Simulation summary

Compound & Space group & Method & Static refractive index n(0) & Clamped-ion dielectric permittivity ε(∞) & Refractive index at a wavelength of 589 nm & Long-wavelength refractive-index anisotropy & 589 nm birefringence & Abbe number \\
\hline
Ba₂La₂ZnW₂O₁₂ & R3̄ & r2SCAN shifted to the HSE06 gap & 2.13 & 4.54 & 2.18 & 0.089 & 0.098 & 30 \\
SrYb₂O₄ & Pnma & r2SCAN shifted to the HSE06 gap & 1.84 & 3.38 & 1.86 & 0.032 & 0.033 & 56 \\